DFT results

Formula  Space group  Functional  Result
Ba3Fe2TeO9  P6_3mc  r²SCAN+U  gap slope with pressure 17.2 meV/GPa; calculated gap slope with log volume -2.11 eV; calculated least direct gap slope with log volume -2.11 eV; log moment slope with log volume 0.02; hydrostatic bulk modulus 122 GPa
Nb2VMo8  P1  r²SCAN  states at the Fermi level per eV per atom of its element (Nb 4d) 0.39; states at the Fermi level per eV per atom of its element (V 3d) 0.68; states at the Fermi level per eV per atom of its element (Mo 4d) 0.39
CaFe6Ga6  Immm  r²SCAN  states at the Fermi level 0.54 per eV per atom
Sr2CaPtO6  P21/c  HSE  calculated least direct gap 0.67 eV
Pa(BH4)3  Fm-3c  r²SCAN  volume 11.7 Å³/atom
La2ZnMnO6  R-3  HSE  calculated band gap 3.59 eV
MgCu2P4  Fddd  r²SCAN  distance to the next valence band 0.63 eV
Cu2CoTi3(PO4)6  P1  r²SCAN+U  nearest neighbours (P–O) 1.49 Å; nearest neighbours (Ti–O) 1.87 Å; nearest neighbours (Co–O) 1.97 Å; nearest neighbours (Cu–O) 2.03 Å
Ag5F  Cm  r²SCAN  energy of formation -0.33 eV/atom
BaIn2Sn3  P6/mmm  r²SCAN  interband ε2 (3 eV) 7.9; interband ε2 (5 eV) 2.6
GdY2Pd3In3  Amm2  r²SCAN  net moment 0.84 μB/atom
La2Cu4GaGe3  P-4m2  r²SCAN  electrons per atom (filled shells, La 5d) 2.3; band centre from the Fermi level (filled shells, La 5d) -2.57 eV; electrons per atom (filled shells, La 4f) 0.2; band centre from the Fermi level (filled shells, La 4f) -1.86 eV; electrons per atom (filled shells, Cu 3d) 9.7; band centre from the Fermi level (filled shells, Cu 3d) -3.39 eV